First-principles data

## bare TiN(100) versus amorphous Si3N4 with 4.3 NH2 and 4.3 NH per nm², initial uptake of (1-ethyl-1,4-cyclohexadiene)(ethylbenzene)ruthenium after the inhibitor acetylacetone (enol) (100 Pa; a layer with a one-molecule gap in each cell wherever it stays), precursor at 10 Pa
transition-state theory on r²SCAN+rVV10 (no better than guessing on published processes) results
remark: this method missed its lab check on sticking probabilities; first steps on ideal surfaces, not a film's selectivity; one patch of a glass that a learned potential made; the slab has a lower form; this approach missed its lab check on selectivity; uptake on Si3N4 is rough; uptake on TiN(100) is rough
base-10 logarithm of the TiN(100)-to-Si₃N₄ uptake rate ratio at 250 °C: -6.5
base-10 logarithm of the TiN(100)-to-Si₃N₄ uptake rate ratio at 350 °C: -5.9